* substrate-free ultrathin film of anatase-type TiO2 (parent space group I41/amd, (100) orientation, 8 cation layers), 2×1 supercell, 2 NH3 adsorbed on each surface per 72 Å² cell: one-shot HSE06 on r2SCAN+rVV10 orbitals and geometries (remark: not checked against measurements; sensitive to the arrangement of H) ΔIP vs. bare film (bulk VBM reference, mean of both surfaces) -1.25 eV
* cubic Al [Fm-3m, No. 225], free-standing 0.45 nm diameter [111] nanowire, 7 atoms/cell: RPBE on rescaled r2SCAN geometries (remark: this method missed its lab check on elements' work functions; may not be converged in k-points) Φ 4.35 eV
* vacuum-separated HfO2 (111) slab containing 8 cation layers and constructed from the monoclinic structure (space group P21/c), clean surface: r2SCAN+rVV10 (remark: not checked against measurements) d_1,2 (cation layers numbered from the surface, mean of both surfaces) 2.804 Å, d_2,3 (cation layers numbered from the surface, mean of both surfaces) 2.815 Å, d_3,4 (cation layers numbered from the surface, mean of both surfaces) 2.812 Å, d_4,5 (cation layers numbered from the surface, mean of both surfaces) 2.811 Å
* 4H-SiC [P63mc, No. 186], interstitial platinum atom, global-minimum configuration found for each charge state: DFT-HSE06 (remark: not checked against measurements) thermodynamic transition level ε(+1/0) relative to the valence band maximum at a hydrostatic volumetric strain of -1.5% 1.087 eV, thermodynamic transition level ε(+1/0) relative to the valence band maximum at a hydrostatic volumetric strain of +1.5% 1.061 eV, CTL (+1/0) referenced to the valence band edge, -2% in-plane biaxial strain on (001) 1.155 eV, (+1/0) charge transition level above the VBM at -1% strain under uniaxial stress along [100], most favorable defect orientation 1.005 eV, (+1/0) charge transition level above the VBM at +1% strain under uniaxial stress along [100], most favorable defect orientation 0.955 eV
* α-cristobalite SiO2(101) with 4.9 single silanols per nm², band of the O-H stretch of weakly hydrogen-bonded OH bonded to Si (the higher in wavenumber of 2 such; 2 modes per cell) at the reacting site after the step O-H* + HfCl4 → O-HfCl3* + HCl, 1.6 nm² cell: r2SCAN+rVV10 (remark: the product may have lower forms) mean length of the bonds involved in the stretch 0.963 Å, Cartesian force constant of the bonded pair projected onto the bond axis 49.1 eV/Å², hydrogen-bond length from H to Cl or O 2.54 Å
* clean GaN(10-10), neutral S atom on N's site, 1.32 nm² cell: r2SCAN+rVV10 (remark: the reference has a trapped carrier, so it depends on that one's depth) Bader charge of the S atom (in the top atomic layer) -0.97 e, Bader charge of the S atom (in the second atomic layer) -1.00 e, Bader charge of the S atom (in the third atomic layer) -1.07 e, Bader charge of the S atom (in the fourth atomic layer) -1.06 e, Bader charge of the S atom (in the sixth atomic layer) -1.06 e
* O3 adsorbed on bare bixbyite Y2O3(111), coverage 0.52 per nm², intact: HSE06-D3//r2SCAN+rVV10 (remark: the gap nearly closes, so it's sensitive to the cell and method) E_ad (negative values indicate attraction to the surface) -1.76 eV
* the reaction cyclo[CH2CH2CH2CHCH2CH2CHCH]* → cod* + H* on Al-terminated θ-CuAl2(001), cod: 1,5-cyclooctadiene: optB88-vdW//rev-vdW-DF2 (remark: not checked against measurements) reaction energy with each species adsorbed separately 0.48 eV
* gaseous MoCl2(PMe3)2, name: dichlorobis(trimethylphosphine)molybdenum: ωB97M-V without VV10//ωB97X-D3(BJ) (remark: a ground state's spin is unsure) μ 0.01 D
* cadmium-doped wurtzite ZnO (25% of cation sites), zero external stress, single Zn36Cd12O48 SQS cell, lowest-lying free (unconstrained) switching path found, 48-f.u. cell: DFT-PBEsol (remark: not checked against measurements) ferroelectric switching barrier 51.8 meV per formula unit
* gaseous InMe2(hfac), hfac: hexafluoroacetylacetonato: PBE0-D3(BJ) In-C internuclear separation (center-ligand) 2.127 Å, In-O internuclear separation (center-ligand) 2.216 Å, intrinsic atomic orbital (IAO) charge of the central In atom 1.12 e, net Bader charge on the In center 1.46 e
* GaP, interstitial hydrogen atom, charge -1, atom: Ga with 1 H at 1.73 Å and 4 P at 2.35 to 2.68 Å, 1.7 Å from the defect: PBEsol ΔSCF on r2SCAN geometries (remark: such values missed their lab check, which had only other elements) Ga 2p core-level shift relative to the perfect crystal -0.74 eV
* a-Al2O3 (7.2 OH/nm²), reaction O-H* + BuCCH → O-(BuCCH·H)* (BuCCH = 1-hexyne), 1.11 nm² supercell, gas pressure 10 Pa: transition-state theory on ωB97M-V//r2SCAN+rVV10 (remark: r2SCAN+rVV10 missed its lab check on sticking probabilities; includes a surface proton's move; one patch of a glass that a learned potential made; other bonds change too; the slab has a lower form) Arrhenius parameter E_a for the rate constant from the adsorbed state at 250 °C 1.63 eV, log10 of the forward rate constant from the adsorbed state (s⁻¹) at 250 °C -4.8, log10(k_rev/s⁻¹) at 250 °C -0.7, log10 of the one-way (forward) rate per site in s⁻¹ at 250 °C, with no reverse reaction -9.7
* gas-phase dissociative electron attachment e⁻ + Sr(C5Me5)2 → Sr(C5Me5)⁻ + C5Me5: B2GP-PLYP-D3(BJ)//ωB97X-D3(BJ) (remark: not checked against measurements) thermodynamic energy threshold E_thr at 0 K 2.80 eV
* amorphous In-Ga oxide (In:Ga = 1:5), O atom (bonded to 1 In and 2 Ga; 2.79 Å from the defect) at an O vacancy holding two H (charge 0; as two H on metals; the missing O was bonded to 1 In and 3 Ga; nearest metals Ga at 2.1 Å, Ga at 2.1 Å, In at 2.3 Å, Ga at 2.8 Å and In at 3.5 Å): DFT-r2SCAN (remark: not checked against measurements; a learned potential made the glass; with the core hole its sign may differ) initial-state chemical shift of the O 1s binding energy from its mean in the defect-free film -0.12 eV, initial-state O 1s core-level shift (CLS) from the same atom's binding energy in the pristine structure -0.10 eV
* solution-phase reaction H2O + Ta(O)(OH)2(OTa(O)(OH)2) → Ta(O)(OH)3 + Ta(O)(OH)3 (solvent: water), 1 mol dm⁻³ in pure water, undissociated forms, no explicit solvent: r2SCAN-D4/SMD//B3LYP-D4 (remark: checked against only a few measurements) Gibbs free energy of reaction at 25 °C 5.2 kJ/mol